Q: What does transition-state theory on optB88-vdW//r2SCAN+rVV10 (no better than guessing on published processes) give for the initial uptake of isopropoxodimethylaluminium after the inhibitor acetic acid (100 Pa; a layer with a one-molecule gap in each cell wherever it stays) on bare Cu(111) as against amorphous SiO2 with 4.1 × 10¹⁴ OH/cm² (precursor at 10 Pa) (remark: r2SCAN+rVV10 missed its lab check on sticking probabilities; first steps on ideal surfaces, not a film's selectivity; one patch of a glass that a learned potential made; the reference surface relaxed to a lower form; the slab has a lower form; this approach missed its lab check on selectivity; uptake on Cu(111) may be too low)?
A: The log10 of the uptake rate on Cu(111) over that on SiO2 (150 °C) is 0.0.